Computed values

PET-OMat-S (machine-learned potential) run on orthorhombic LaNiGe2 (Pnma, #62) finished: ΔEf = -0.7 eV atom⁻¹
PBEsol run on Ti8O15 (P-1) (remark: doubtful) finished: ΔEf = -3.1 eV atom⁻¹ [experiment: formation enthalpy = -7105 kJ/mol (298 K)]